Calculations on a neutral titanium vacancy (site 2 of 2) in IrO$_8$Ti$_2$W (Cmm2, No. 35) (24-atom host supercell, chemical potentials taken from the elemental phases) with r2SCAN meta-GGA (remark: doubtful) yield a formation enthalpy of 8.45 eV.
Calculations on molybdenum on the tungsten site in C$_2$N$_3$Nb$_4$W (P$\bar{6}$m2, No. 187) (1 in every 4 substituted) with SCAN+rVV10 yield a density of electronic states g(E) within roughly 0.4 eV on either side of the Fermi level of 0.327 states/eV per atom.
Calculations on a (010)-oriented surface of CNSTl (Pbcm, No. 57) (16.7 Å thin film) with TM yield an electron affinity (EA) of 3.50 eV.
With r2SCAN+SOC, we obtain for the (100) surface of YSc2Sb3 (I4/mmm) (8.4 Å film) a density of electronic states g(E) within roughly 0.2 eV on either side of the Fermi level of 0.171 states/eV per atom.